First-principles data

We ran HSE on Zr20AlSn11 [Amm2] and found that its density of states within about 0.4 eV of the Fermi level is 0.439 states/eV per atom. We ran vdW-DF-cx on Pb substituting for Ag in Pd5Ag2 [C2/c] (12.5% Pb) and found that its density of states within about 0.4 eV of the Fermi level is 1.237 states/eV per atom. When SrCaZr2N4 [Imma, #74] is calculated with GGA-PBEsol, the volume is 13.6 Å³ per atom. We ran LAK on ZrTi3Si4O16 [C2, #5] and found that its calculated band gap is 2.97 eV. When the In5N2P2Sb (100) surface [I-4m2, #119] (5.9-Å-thick slab) is calculated with HISS (remark: doubtful: it includes the strain energy of another functional's geometry), the surface energy is 0.69 J/m². When AgSn4 [Ccce, #68] is calculated with r²SCAN, the volume is 25.8 Å³ per atom. We ran HSE on a Cl_O center in Zr3Al2O [P4132, #213] (1 out of 4) and found that its substitution energy is 3.94 eV. When MgWSe4 [P2/c, #13] is calculated with TM, the density of states within about 0.4 eV of the Fermi level is 0.260 states/eV per atom. When the full-Heusler Rh2NiSn (110) surface (8.6-Å-thick slab) is calculated with r²SCAN, the density of states within about 0.2 eV of the Fermi level is 0.730 states/eV per atom, the spin polarisation near the Fermi level is -46.53 % and the largest spin moment on one atom is 1.059 μB. We ran GGA-PBEsol on MnFe3Ni8 [F222] and found that its lattice constant a is 4.929 Å, its lattice constant b is 7.053 Å and its lattice constant c is 14.86 Å. When a neutral Ge_i center in PdNi7Ge2Si6 [Pm, #6] (simulation box of 32 atoms) is calculated with r²SCAN, the density of states within about 0.4 eV of the Fermi level is 0.311 states/eV per atom. When a neutral v_Ru center in RuIr2Co [I-4m2, #119] (simulation box of 32 atoms) is calculated with GGA-PBEsol, the density of states within about 0.4 eV of the Fermi level is 1.214 states/eV per atom, the spin polarisation near the Fermi level is -0.30 %, the net spin moment of the cell is 1.912 μB and the largest spin moment on one atom is 0.639 μB. We ran HSE on a Sn_Pt center in A15 Cr3Pt (1 out of 8) (remark: doubtful: the cells may differ in a second way, such as a distortion that only some of them made, so their differences needn't come from the stated change) and found that its density of states within about 0.4 eV of the Fermi level is 0.813 states/eV per atom. When the Al2CO (110) surface [I-42d, #122] (6.2-Å-thick slab) is calculated with r²SCAN, the surface energy is 1.84 J/m². When a neutral W_Nb center in Nb2WMoSe8 [P-6m2, #187] (simulation box of 36 atoms) is calculated with rVV10, the density of states within about 0.4 eV of the Fermi level is 0.416 states/eV per atom. We ran r²SCAN on Ti4SnC2Se [P-6m2, #187] and found that its density of states within about 0.2 eV of the Fermi level is 0.432 states/eV per atom.